Relaxed structures from a DFT study of these cases:
- an O vacancy with added Cl near the interface of amorphous HfO2 on monolayer WS2
- an O vacancy near the interface of amorphous HfO2 on monolayer WS2

They can include metastable forms and reference structures, such as a clean host or a free molecule. Learned potentials proposed many of the starting structures, and made any amorphous part.

A periodic cell (ClH8Hf46O95S32W16, net moment 1 μB), relaxed in r2SCAN+rVV10:
198
Lattice="12.6808 0 0 0 10.9819 0 0 0 19.6542" pbc="T T T"
S 1.273 1.444 1.426
S 4.447 1.46 1.428
S 7.596 1.474 1.372
S 2.857 4.197 1.444
S 6.04 4.196 1.437
S 12.37 4.179 1.44
S 1.28 6.938 1.413
S 7.629 6.947 1.43
S 10.792 6.908 1.406
S 4.448 6.969 1.449
S 2.89 9.697 1.416
S 12.405 9.68 1.394
S 10.782 1.454 1.48
S 9.221 4.178 1.46
S 6.055 9.705 1.454
S 9.24 9.733 1.459
W 2.859 0.537 2.988
W 12.385 0.489 2.982
W 6.063 0.56 2.992
W 9.108 0.612 3.01
W 1.276 3.276 3.004
W 4.451 3.291 2.995
W 7.615 3.261 3.002
W 10.798 3.287 3.037
W 2.867 6.039 2.986
W 6.041 6.036 2.995
W 9.205 6.024 2.996
W 12.377 6.021 2.99
W 10.856 8.73 2.964
W 1.299 8.769 2.971
W 4.464 8.794 3.003
W 7.629 8.777 2.992
S 1.241 1.417 4.521
S 4.466 1.447 4.533
S 2.872 4.229 4.544
S 1.293 6.946 4.549
S 10.79 6.93 4.549
S 9.243 9.684 4.502
S 12.409 9.652 4.531
S 10.774 1.425 4.59
S 7.575 1.482 4.629
S 6.035 4.208 4.559
S 9.196 4.204 4.583
S 12.391 4.208 4.579
S 4.457 6.955 4.556
S 7.625 6.955 4.556
S 2.871 9.69 4.557
S 6.058 9.7 4.571
H 8.976 10.084 6.67
H 11.398 7.46 6.791
Cl 2.707 2.285 6.896
H 8.964 3.392 7.173
O 11.93 10.683 7.285
H 6.292 5.409 7.415
O 12.181 7.532 7.358
O 9.163 10.715 7.379
Hf 10.694 1.184 7.507
O 12.053 2.564 7.484
O 6.705 6.273 7.578
O 1.528 4.756 7.736
O 3.618 6.581 7.665
O 8.924 2.805 7.948
O 5.324 3.853 7.867
O 4.302 9.759 7.932
O 1.927 9.761 8.039
O 5.151 1.054 8.346
Hf 3.582 4.705 8.313
O 11.03 4.968 8.403
Hf 12.639 9.3 8.425
Hf 3.134 0.424 8.477
O 7.569 8.93 8.529
Hf 0.898 2.956 8.624
Hf 0.066 5.891 8.606
Hf 6.602 2.572 8.699
Hf 3.255 8.165 8.704
Hf 6.001 10.16 8.923
O 1.287 7.527 9.127
O 7.497 0.639 9.284
O 1.164 1.099 9.293
Hf 7.208 6.984 9.291
O 10.453 0.724 9.43
O 10.726 8.829 9.439
Hf 9.113 10.031 9.424
O 9.128 6.407 9.461
O 2.927 3.161 9.626
O 7.477 4.393 9.6
O 5.302 8.029 9.621
Hf 9.608 4.373 9.659
O 0.563 4.313 10.031
O 3.697 5.516 10.197
O 3.208 0.127 10.413
O 0.436 9.725 10.382
O 12.18 6.561 10.506
O 5.962 2.513 10.566
O 11.149 3.176 10.629
O 3.068 8.253 10.828
O 8.453 8.519 10.89
O 5.799 10.53 10.852
O 8.572 2.635 11.027
Hf 10.208 7.338 10.99
O 6.519 6.193 11.144
Hf 1.181 0.495 11.246
Hf 0.864 7.963 11.232
Hf 10.32 1.541 11.338
O 8.891 10.906 11.342
O 10.238 5.322 11.431
Hf 4.635 6.92 11.353
Hf 7.122 1.042 11.472
Hf 2.947 3.978 11.513
Hf 6.858 4.138 11.605
Hf 12.17 4.697 11.764
O 1.521 5.396 12.042
Hf 4.066 10.125 11.969
O 1.8 2.278 12.126
O 12.058 0.738 12.22
O 11.632 8.275 12.177
O 4.891 4.243 12.313
O 5.279 8.55 12.533
O 2.061 10.202 12.522
Hf 8.26 9.266 12.807
O 9.289 7.369 13.032
O 4.541 0.592 13.127
O 6.872 2.413 13.079
O 8.218 4.647 13.074
O 1.501 7.857 13.086
O 3.759 6.533 13.18
O 7.149 10.857 13.227
O 9.819 1.68 13.32
O 12.303 3.538 13.428
O 9.951 9.81 13.569
O 2.813 3.987 13.729
O 12.171 6.111 13.656
Hf 1.82 6.055 14.045
Hf 11.057 7.927 14.117
Hf 11.182 0.347 14.178
Hf 1.342 2.568 14.194
O 6.041 5.922 14.214
Hf 8.551 2.991 14.337
Hf 8.073 6.26 14.435
Hf 5.046 7.709 14.391
O 7.203 8.288 14.44
Hf 1.61 9.423 14.44
Hf 5.928 0.865 14.517
Hf 4.668 4.437 14.501
O 12.256 9.572 14.594
O 1.727 0.521 14.699
O 3.579 9.082 14.849
O 4.807 2.475 15.177
Hf 11.575 4.758 15.224
O 10.008 6.142 15.177
O 12.456 1.737 15.391
O 0.96 4.549 15.358
O 1.384 7.511 15.425
O 10.202 3.246 15.506
O 7.818 4.503 15.545
O 3.47 5.818 15.508
O 7.544 1.767 15.596
O 5.723 10.264 15.708
O 10.198 0.517 15.846
O 9.939 8.681 15.91
O 2.277 2.575 16.145
O 12.002 6.545 16.429
O 5.258 7.766 16.404
O 7.87 6.9 16.509
O 5.306 4.484 16.626
Hf 7.107 8.86 16.643
O 1.657 9.651 16.673
Hf 1.292 0.702 16.758
Hf 3.919 9.495 16.88
Hf 11.235 2.072 17.086
Hf 4.246 2.439 17.141
O 11.844 4.078 17.199
Hf 10.185 7.09 17.156
O 8.094 10.504 17.179
O 3.354 0.509 17.327
Hf 1.245 3.971 17.335
Hf 0.842 7.714 17.299
O 12.085 0.103 17.445
Hf 7.224 5.045 17.371
Hf 10.267 10.163 17.4
Hf 3.828 5.98 17.49
Hf 7.753 1.526 17.581
O 3.08 7.9 17.827
O 5.802 1.545 17.948
O 1.645 5.91 17.878
O 0.557 2.199 18.042
O 11.613 8.443 17.97
O 3.268 3.989 18.072
O 9.762 1.241 18.223
O 7.851 3.411 18.172
O 9.185 5.626 18.244
O 5.666 9.398 18.169
O 8.95 8.486 18.272
O 5.697 6.067 18.529
H 5.857 10.239 18.61
H 9.554 4.876 18.726
H 5.864 6.811 19.121
H 8.831 8.383 19.223

A periodic cell (ClH8Hf46O95S32W16, charge -1), relaxed in r2SCAN+rVV10:
198
Lattice="12.6808 0 0 0 10.9819 0 0 0 19.6542" pbc="T T T"
S 7.565 1.427 1.242
S 1.231 1.425 1.426
S 4.417 1.433 1.431
S 2.816 4.172 1.439
S 6.025 4.168 1.445
S 12.317 4.156 1.446
S 1.231 6.915 1.414
S 4.405 6.947 1.432
S 7.592 6.948 1.423
S 10.749 6.899 1.407
S 2.84 9.674 1.412
S 12.361 9.661 1.4
S 10.727 1.423 1.5
S 9.165 4.158 1.472
S 6.006 9.705 1.462
S 9.197 9.736 1.467
W 2.811 0.505 2.986
W 12.355 0.465 2.991
W 6.102 0.589 2.989
W 8.988 0.641 3.01
W 7.584 3.121 2.998
W 1.233 3.257 3.006
W 4.415 3.27 2.987
W 10.749 3.264 3.045
W 2.83 6.017 2.978
W 6.01 6.043 2.985
W 9.156 6.036 2.997
W 12.329 6 2.993
W 1.256 8.746 2.972
W 10.815 8.72 2.971
W 4.401 8.765 2.997
W 7.585 8.768 2.99
S 1.207 1.402 4.53
S 4.439 1.422 4.517
S 2.84 4.209 4.538
S 6.018 4.182 4.535
S 1.253 6.92 4.544
S 12.371 9.63 4.538
S 9.189 9.694 4.495
S 10.718 1.395 4.599
S 9.128 4.181 4.577
S 12.344 4.186 4.581
S 4.418 6.93 4.552
S 10.747 6.919 4.56
S 7.579 6.955 4.555
S 2.827 9.665 4.557
S 6.007 9.699 4.559
S 7.533 1.457 4.749
H 11.461 7.466 6.735
H 8.965 10.092 6.653
Cl 2.712 2.287 6.901
H 8.954 3.381 7.156
O 11.962 10.703 7.298
H 6.303 5.418 7.389
O 12.204 7.541 7.355
O 9.196 10.685 7.383
Hf 10.699 1.186 7.472
O 12.051 2.573 7.503
O 6.707 6.278 7.585
O 1.54 4.759 7.737
O 3.629 6.584 7.676
O 5.335 3.855 7.876
O 4.316 9.764 7.936
O 8.933 2.822 7.955
O 1.943 9.765 8.049
Hf 3.594 4.706 8.313
O 5.162 1.059 8.354
O 11.044 4.979 8.403
Hf 12.654 9.306 8.425
Hf 3.151 0.43 8.477
O 7.581 8.928 8.535
Hf 0.907 2.959 8.623
Hf 0.08 5.898 8.599
Hf 6.62 2.574 8.691
Hf 3.268 8.17 8.707
Hf 6.017 10.163 8.92
O 1.302 7.528 9.133
O 7.51 0.638 9.28
O 1.181 1.106 9.297
Hf 7.22 6.981 9.292
O 10.451 0.736 9.413
O 10.746 8.835 9.445
Hf 9.129 10.034 9.418
O 9.142 6.413 9.458
O 2.942 3.17 9.632
O 7.489 4.405 9.603
Hf 9.62 4.377 9.648
O 5.316 8.033 9.624
O 0.578 4.318 10.031
O 3.714 5.522 10.2
O 3.226 0.137 10.416
O 0.456 9.728 10.385
O 12.191 6.564 10.502
O 5.982 2.515 10.564
O 11.16 3.184 10.625
O 3.083 8.26 10.829
O 8.469 8.522 10.894
O 5.817 10.531 10.852
O 8.584 2.638 11.02
Hf 10.222 7.343 10.99
Hf 1.199 0.501 11.245
O 6.533 6.197 11.151
Hf 0.877 7.963 11.233
Hf 10.33 1.545 11.324
O 8.902 10.91 11.34
O 10.249 5.328 11.428
Hf 4.651 6.93 11.352
Hf 7.135 1.045 11.474
Hf 2.96 3.99 11.513
Hf 6.876 4.139 11.607
Hf 12.181 4.704 11.758
O 1.531 5.412 12.04
Hf 4.085 10.136 11.973
O 1.816 2.286 12.127
O 12.071 0.747 12.207
O 11.648 8.277 12.176
O 4.906 4.239 12.314
O 5.292 8.557 12.536
O 2.082 10.215 12.526
Hf 8.273 9.27 12.808
O 9.305 7.373 13.034
O 4.572 0.597 13.131
O 6.892 2.413 13.083
O 8.234 4.645 13.077
O 1.519 7.87 13.086
O 3.772 6.537 13.174
O 7.169 10.863 13.235
O 9.832 1.688 13.31
O 12.32 3.55 13.424
O 9.968 9.816 13.562
O 2.822 4.002 13.728
O 12.185 6.122 13.657
Hf 1.832 6.067 14.045
Hf 11.07 7.934 14.121
Hf 11.196 0.358 14.168
Hf 1.355 2.58 14.192
O 6.056 5.928 14.205
Hf 8.56 2.985 14.356
Hf 8.088 6.262 14.433
Hf 5.058 7.712 14.394
O 7.215 8.29 14.439
Hf 1.625 9.434 14.441
Hf 5.955 0.873 14.534
Hf 4.68 4.448 14.499
O 12.271 9.583 14.585
O 1.741 0.533 14.695
O 3.593 9.089 14.85
O 4.816 2.483 15.166
Hf 11.587 4.769 15.223
O 10.022 6.147 15.178
O 12.469 1.749 15.382
O 0.972 4.565 15.358
O 1.389 7.523 15.424
O 10.221 3.254 15.5
O 7.829 4.51 15.542
O 3.486 5.84 15.503
O 7.557 1.77 15.626
O 5.733 10.267 15.715
O 10.216 0.522 15.833
O 9.955 8.683 15.902
O 2.283 2.59 16.14
O 12.012 6.556 16.431
O 5.271 7.768 16.401
O 7.888 6.903 16.506
O 5.317 4.496 16.611
Hf 7.123 8.86 16.655
O 1.669 9.664 16.668
Hf 1.304 0.715 16.754
Hf 3.938 9.512 16.882
Hf 11.246 2.081 17.081
Hf 4.251 2.462 17.132
O 11.855 4.089 17.194
Hf 10.196 7.099 17.163
O 8.11 10.512 17.154
O 3.364 0.521 17.315
Hf 1.255 3.987 17.336
Hf 0.853 7.729 17.301
O 12.101 0.112 17.43
Hf 7.242 5.05 17.373
Hf 10.279 10.176 17.392
Hf 3.845 6 17.491
Hf 7.749 1.516 17.645
O 3.089 7.916 17.817
O 5.791 1.575 17.94
O 1.656 5.927 17.872
O 0.567 2.21 18.033
O 11.621 8.457 17.963
O 7.888 3.414 18.146
O 3.277 4.012 18.061
O 9.785 1.233 18.211
O 9.191 5.639 18.248
O 5.684 9.372 18.169
O 8.956 8.501 18.263
O 5.714 6.058 18.519
H 5.879 10.136 18.731
H 9.544 4.924 18.794
H 5.879 6.717 19.205
H 8.846 8.454 19.222

A periodic cell (ClH8Hf46O95S32W16, net moment 1 μB), relaxed in r2SCAN+rVV10:
198
Lattice="12.6808 0 0 0 10.9819 0 0 0 19.6542" pbc="T T T"
S 1.284 1.477 1.439
S 4.47 1.497 1.429
S 7.644 1.492 1.421
S 2.89 4.234 1.442
S 6.066 4.224 1.444
S 12.399 4.22 1.444
S 1.3 6.976 1.415
S 7.647 6.974 1.436
S 10.808 6.959 1.427
S 2.908 9.732 1.418
S 6.068 9.737 1.447
S 12.429 9.711 1.363
S 9.237 9.752 1.438
S 10.81 1.513 1.463
S 9.246 4.205 1.456
S 4.465 6.999 1.453
W 12.362 0.5 2.975
W 2.887 0.569 2.987
W 6.066 0.571 2.993
W 9.211 0.596 3.007
W 1.31 3.329 3.007
W 4.476 3.324 3
W 7.654 3.314 3.007
W 10.82 3.331 3.04
W 9.217 6.034 2.999
W 2.884 6.067 2.99
W 6.058 6.064 2.999
W 12.407 6.058 2.99
W 1.309 8.807 2.968
W 4.488 8.826 3.004
W 7.635 8.81 2.99
W 10.868 8.822 2.957
S 1.244 1.444 4.499
S 4.487 1.48 4.537
S 1.311 6.988 4.548
S 10.809 6.989 4.525
S 9.246 9.696 4.511
S 7.631 1.49 4.58
S 10.797 1.476 4.601
S 6.061 4.239 4.565
S 9.224 4.233 4.596
S 12.42 4.248 4.581
S 2.902 4.263 4.557
S 4.474 6.986 4.559
S 7.644 6.984 4.552
S 2.886 9.726 4.552
S 6.073 9.731 4.576
S 12.429 9.68 4.55
H 8.963 10.079 6.681
H 11.422 7.452 6.76
Cl 2.702 2.275 6.895
H 8.958 3.384 7.178
O 11.913 10.675 7.291
H 6.287 5.4 7.416
O 12.182 7.521 7.357
O 9.149 10.714 7.385
Hf 10.683 1.181 7.518
O 12.046 2.556 7.489
O 6.702 6.262 7.581
O 1.524 4.747 7.739
O 3.614 6.57 7.671
O 5.32 3.841 7.869
O 4.296 9.749 7.935
O 8.915 2.794 7.952
O 1.92 9.752 8.039
O 5.147 1.042 8.347
Hf 3.578 4.693 8.315
O 11.021 4.959 8.407
Hf 12.633 9.29 8.424
Hf 3.128 0.414 8.478
O 7.564 8.919 8.533
Hf 0.895 2.946 8.625
Hf 0.059 5.88 8.609
Hf 6.596 2.562 8.707
Hf 3.248 8.155 8.705
Hf 5.995 10.148 8.926
O 1.281 7.516 9.13
O 7.49 0.628 9.291
O 1.158 1.089 9.294
Hf 7.202 6.972 9.295
O 10.446 0.714 9.438
O 10.72 8.818 9.441
Hf 9.107 10.02 9.43
O 9.121 6.396 9.467
O 2.921 3.149 9.628
O 7.471 4.381 9.605
O 5.297 8.018 9.624
Hf 9.603 4.363 9.665
O 0.553 4.301 10.03
O 3.696 5.499 10.201
O 3.202 0.114 10.414
O 0.428 9.715 10.381
O 12.177 6.55 10.511
O 5.954 2.501 10.571
O 11.141 3.164 10.636
O 3.063 8.241 10.829
O 8.448 8.508 10.895
O 5.791 10.518 10.856
O 8.565 2.622 11.033
Hf 10.204 7.327 10.993
O 6.513 6.181 11.148
Hf 1.175 0.482 11.246
Hf 0.859 7.956 11.234
Hf 10.314 1.529 11.345
O 8.885 10.893 11.348
O 10.234 5.312 11.435
Hf 4.629 6.909 11.354
Hf 7.115 1.029 11.476
Hf 2.947 3.961 11.518
Hf 6.853 4.125 11.61
Hf 12.166 4.684 11.768
O 1.518 5.374 12.047
Hf 4.059 10.111 11.97
O 1.797 2.263 12.13
O 12.053 0.725 12.224
O 11.628 8.264 12.181
O 4.888 4.225 12.32
O 5.271 8.537 12.537
O 2.052 10.184 12.522
Hf 8.255 9.252 12.811
O 9.284 7.355 13.036
O 4.532 0.577 13.131
O 6.866 2.399 13.083
O 8.215 4.633 13.077
O 1.496 7.84 13.088
O 3.754 6.517 13.179
O 7.142 10.842 13.229
O 9.814 1.664 13.326
O 12.299 3.522 13.432
O 9.947 9.796 13.572
O 2.811 3.969 13.735
O 12.166 6.095 13.659
Hf 1.817 6.038 14.048
Hf 11.053 7.911 14.119
Hf 11.178 0.331 14.183
Hf 1.339 2.552 14.197
O 6.037 5.905 14.216
Hf 8.546 2.977 14.339
Hf 8.068 6.245 14.438
Hf 5.039 7.691 14.394
O 7.196 8.272 14.443
Hf 1.605 9.406 14.442
Hf 5.921 0.847 14.52
Hf 4.666 4.419 14.507
O 12.251 9.555 14.598
O 1.722 0.503 14.702
O 3.573 9.064 14.852
O 4.803 2.456 15.185
Hf 11.571 4.74 15.227
O 10.005 6.124 15.178
O 12.452 1.721 15.394
O 0.956 4.532 15.362
O 1.377 7.494 15.429
O 10.197 3.229 15.511
O 7.812 4.486 15.546
O 3.468 5.804 15.509
O 7.539 1.749 15.595
O 5.717 10.248 15.711
O 10.193 0.5 15.85
O 9.932 8.664 15.911
O 2.273 2.556 16.149
O 11.998 6.525 16.434
O 5.253 7.749 16.407
O 7.864 6.881 16.509
O 5.303 4.467 16.628
Hf 7.1 8.84 16.648
O 1.652 9.634 16.677
Hf 1.288 0.684 16.762
Hf 3.913 9.476 16.883
Hf 11.231 2.054 17.089
Hf 4.243 2.418 17.148
O 11.84 4.06 17.203
Hf 10.18 7.072 17.154
O 8.09 10.485 17.179
O 3.351 0.492 17.332
Hf 1.241 3.952 17.339
Hf 0.837 7.696 17.303
O 12.08 0.085 17.446
Hf 7.22 5.027 17.375
Hf 10.263 10.145 17.404
Hf 3.824 5.963 17.493
Hf 7.754 1.507 17.576
O 3.075 7.882 17.831
O 1.642 5.891 17.881
O 5.805 1.527 17.956
O 0.551 2.18 18.045
O 11.605 8.427 17.968
O 3.264 3.969 18.073
O 9.758 1.218 18.228
O 7.854 3.392 18.172
O 5.659 9.385 18.171
O 9.18 5.615 18.25
O 8.939 8.466 18.273
O 5.693 6.045 18.531
H 5.85 10.231 18.603
H 9.552 4.861 18.725
H 5.854 6.765 19.154
H 8.807 8.31 19.215

A periodic cell (ClH8Hf46O95S32W16, charge +1), relaxed in r2SCAN+rVV10:
198
Lattice="12.6808 0 0 0 10.9819 0 0 0 19.6542" pbc="T T T"
S 1.249 1.471 1.422
S 4.42 1.482 1.418
S 7.6 1.483 1.422
S 2.829 4.222 1.44
S 6.01 4.218 1.431
S 12.346 4.211 1.435
S 10.762 6.947 1.415
S 1.248 6.968 1.41
S 4.415 6.984 1.443
S 7.594 6.961 1.428
S 2.851 9.72 1.412
S 6.012 9.718 1.448
S 9.184 9.741 1.438
S 12.356 9.715 1.392
S 10.764 1.493 1.457
S 9.191 4.206 1.458
W 12.343 0.541 2.981
W 2.837 0.56 2.984
W 6.016 0.564 2.985
W 9.174 0.573 3.003
W 1.249 3.302 3
W 4.425 3.31 2.991
W 7.591 3.306 2.999
W 10.773 3.312 3.029
W 9.175 6.049 2.995
W 12.355 6.049 2.987
W 2.835 6.065 2.984
W 6.006 6.054 2.993
W 1.259 8.798 2.967
W 4.424 8.807 2.999
W 7.59 8.792 2.989
W 10.782 8.789 2.961
S 1.219 1.445 4.519
S 4.441 1.466 4.531
S 2.843 4.25 4.542
S 1.26 6.977 4.547
S 10.762 6.968 4.536
S 9.191 9.687 4.516
S 12.36 9.686 4.524
S 7.583 1.478 4.567
S 10.759 1.46 4.582
S 6.003 4.228 4.56
S 9.17 4.229 4.576
S 12.365 4.235 4.576
S 4.423 6.973 4.557
S 7.59 6.97 4.556
S 2.832 9.715 4.553
S 6.015 9.716 4.565
H 8.971 10.074 6.711
Cl 2.705 2.281 6.888
H 11.326 7.46 6.875
H 8.985 3.4 7.194
O 11.912 10.672 7.276
H 6.295 5.403 7.438
O 12.157 7.529 7.363
O 9.151 10.737 7.386
O 12.06 2.555 7.464
Hf 10.695 1.183 7.557
O 6.716 6.268 7.575
O 1.529 4.757 7.735
O 3.616 6.581 7.667
O 8.932 2.789 7.949
O 5.324 3.853 7.867
O 4.3 9.762 7.932
O 1.923 9.767 8.033
O 5.152 1.053 8.347
Hf 3.583 4.705 8.324
O 11.025 4.964 8.402
Hf 12.636 9.3 8.431
Hf 3.131 0.427 8.485
O 7.572 8.931 8.53
Hf 0.896 2.957 8.624
Hf 0.063 5.888 8.616
Hf 6.599 2.57 8.714
Hf 3.251 8.168 8.702
Hf 5.998 10.158 8.931
O 1.28 7.534 9.118
O 7.497 0.638 9.296
O 1.157 1.099 9.294
Hf 7.21 6.983 9.294
O 10.721 8.825 9.441
Hf 9.108 10.027 9.445
O 10.47 0.708 9.459
O 9.128 6.406 9.469
O 2.92 3.155 9.623
O 7.482 4.386 9.603
O 5.303 8.03 9.619
Hf 9.611 4.373 9.672
O 0.552 4.313 10.025
O 3.704 5.503 10.205
O 3.203 0.124 10.418
O 0.429 9.728 10.382
O 12.185 6.56 10.516
O 5.957 2.513 10.575
O 11.149 3.169 10.636
O 3.065 8.248 10.823
O 8.452 8.518 10.897
O 5.793 10.53 10.858
O 8.572 2.632 11.041
Hf 10.21 7.335 10.998
O 6.517 6.189 11.143
Hf 0.864 7.97 11.235
Hf 1.176 0.494 11.25
Hf 10.32 1.541 11.363
O 10.242 5.32 11.436
Hf 4.634 6.922 11.352
O 8.891 10.904 11.355
Hf 7.119 1.04 11.481
Hf 2.959 3.962 11.523
Hf 6.861 4.136 11.612
Hf 12.176 4.691 11.773
O 1.527 5.37 12.048
Hf 4.063 10.124 11.976
O 1.802 2.272 12.131
O 12.059 0.733 12.239
O 11.633 8.276 12.184
O 4.898 4.231 12.326
O 5.274 8.546 12.538
O 2.054 10.191 12.522
Hf 8.263 9.263 12.816
O 9.29 7.365 13.038
O 4.534 0.595 13.132
O 6.872 2.409 13.088
O 8.221 4.645 13.081
O 1.501 7.845 13.087
O 3.76 6.524 13.177
O 7.144 10.85 13.23
O 9.821 1.672 13.339
O 12.302 3.527 13.436
O 9.953 9.806 13.582
O 2.822 3.973 13.738
O 12.171 6.1 13.654
Hf 1.827 6.043 14.045
Hf 11.062 7.918 14.121
Hf 11.187 0.336 14.193
Hf 1.346 2.559 14.2
O 6.043 5.913 14.222
Hf 8.554 2.99 14.341
Hf 8.073 6.255 14.44
Hf 5.043 7.697 14.393
O 7.202 8.284 14.444
Hf 1.613 9.414 14.442
Hf 5.925 0.86 14.517
Hf 4.676 4.423 14.508
O 12.258 9.56 14.611
O 1.727 0.511 14.707
O 3.584 9.08 14.851
O 4.813 2.466 15.196
Hf 11.578 4.749 15.223
O 10.009 6.133 15.18
O 12.46 1.73 15.405
O 0.964 4.539 15.361
O 1.4 7.501 15.427
O 10.202 3.24 15.52
O 3.479 5.81 15.509
O 7.546 1.76 15.594
O 7.82 4.497 15.555
O 5.728 10.267 15.718
O 10.2 0.512 15.864
O 9.931 8.679 15.922
O 2.283 2.564 16.155
O 12.006 6.548 16.415
O 5.262 7.764 16.407
O 7.868 6.895 16.515
O 5.309 4.476 16.646
Hf 7.112 8.859 16.635
O 1.661 9.643 16.679
Hf 1.294 0.693 16.766
Hf 3.921 9.486 16.881
Hf 11.238 2.068 17.094
Hf 10.187 7.079 17.15
Hf 4.251 2.425 17.156
O 11.847 4.077 17.207
O 8.098 10.497 17.208
O 3.358 0.5 17.345
Hf 1.249 3.963 17.337
Hf 0.846 7.706 17.295
Hf 7.22 5.042 17.375
Hf 10.272 10.153 17.409
O 12.087 0.097 17.465
Hf 3.83 5.971 17.49
Hf 7.763 1.526 17.568
O 3.087 7.893 17.839
O 1.647 5.902 17.886
O 5.816 1.532 17.972
O 11.617 8.428 17.98
O 0.56 2.195 18.056
O 3.272 3.978 18.086
O 9.762 1.245 18.243
O 7.844 3.41 18.193
O 5.672 9.399 18.174
O 9.192 5.623 18.258
O 8.955 8.468 18.284
O 5.697 6.089 18.541
H 5.865 10.267 18.561
H 9.57 4.838 18.668
H 5.862 6.912 19.018
H 8.812 8.274 19.216
